At the DFT (r2SCAN) level, BeRu₂Zr (space group No. 225) shows a ρ_calc of 8.83 g/cm³, a decomposition energy ΔE_d (compound minus competing phases) of 254 meV per atom and a Fermi-level density of states of 0.95 per eV per atom.
At the the learned potential PET-OMATPES, at its own relaxed structure and not DFT's level, B₂Mn₃O₉Tl₃ (space group No. 150) shows a V_0 (MLIP-relaxed structure) of 13.85 Å³ per atom, a formation energy ΔE_f with structures relaxed and evaluated by a machine-learned interatomic potential of -1.822 eV/atom and a ML-potential decomposition energy (negative if stable, all structures relaxed with the same potential) of 100 meV per atom.
At the DFT (r2SCAN) level, AsLiTc (space group No. 129) shows a ρ_calc of 5.97 g/cm³, a decomposition energy ΔE_d (compound minus competing phases) of 135 meV per atom, a crystal binding energy relative to isolated atoms of 3.92 eV/atom and a Fermi-level density of states of 0.36 per eV per atom.
At the derived from the filling of voids (a learned potential's choice of filling) level, MnO₇V₂ (space group No. 5) (element: Mg) shows a theoretical specific capacity for magnesium insertion of 183 mAh/g.
At the DFT (r2SCAN) level, Eu₂KLi₃P₃ (space group No. 187) shows a magnetization M of 0.00 μB per atom.
According to hybrid DFT (HSE06), As₂Cl₄Te₁₀ (space group No. 1) has a theoretical minimum direct energy gap of 1.25 eV.
At the DFT-PBE level, BeF₂H₂ (space group No. 96) shows a theoretical E_g of 9.48 eV.
At the r2SCAN+rVV10 level, Na3GdF6 (space group P21/c) (remark: the magnetic order is undecided) shows a largest local moment of 6.83 μB, a saturation magnetisation μ_0M_s of 0.58 T and an E(lowest non-FM order) − E(FM) of 0.0 meV per magnetic atom.